First-principles data

With HSE06 ΔSCF on r²SCAN+rVV10 geometries, we obtain for a surface O atom (bonded to H and 2 Hf; 0.2 Å above the adsorbate-free surface's top heavy atom) beside reacted H2O (split into OH (on Hf) and H (on O)) on clean (001)-oriented monoclinic HfO2 surface (coverage 0.95 per nm²) (remark: its lab check passed, but had no case like this; the surface is metastable, as it has a lower form; other products may be lower) a core-level O 1s binding energy (from the vacuum level of the adsorbate-free surface, calibrated to one measured line) of 537.74 eV and a core-level O 1s binding-energy shift (relative to the substrate's own line) of 1.70 eV.
Calculations on an O atom (in C6H17HfN2O; bonded to H and Hf; accepting an H bond from O) of the adsorbed product of the step O-Hf(NEtMe)3* + H2O → O-Hf(NEtMe)2(OH)* + HNEtMe (earlier: Hf(NEtMe)4 binds at O-H and loses NEtMe as HNEtMe) on hydroxylated α-cristobalite SiO2(101) (single silanols, 4.9 OH/nm²) (coverage 0.61 per nm²) with PBEsol ΔSCF on r²SCAN+rVV10 geometries (remark: its lab check passed, but had no case like this; the product may have lower forms) yield a core-level O 1s binding energy (from the vacuum level of the adsorbate-free surface, calibrated to one measured line) of 537.13 eV and a core-level O 1s binding-energy shift (relative to the substrate's own line) of -0.81 eV.
With r²SCAN ΔSCF on r²SCAN+rVV10 geometries, we obtain for a surface O atom (bonded to H and 2 Al; donating an H bond to O; 2.5 Å below the adsorbate-free surface's top heavy atom) beside intact adsorbed SiH3Cl on OH-terminated amorphous Al2O3 (7.2 OH nm⁻²) (coverage 0.90 per nm²) (remark: its lab check passed, but had no case like this; one small patch, and a learned potential made the glass; the surface is metastable, as it has a lower form; a bond of the surface opens) a core-level O 1s binding energy (from the vacuum level of the adsorbate-free surface, calibrated to one measured line) of 537.95 eV, a core-level O 1s binding-energy shift (relative to the substrate's own line) of 1.91 eV, an initial-state part of the O 1s shift (relative to the substrate's own line) of 1.39 eV and a final-state (screening) part of the O 1s shift (relative to the substrate's own line) of 0.52 eV.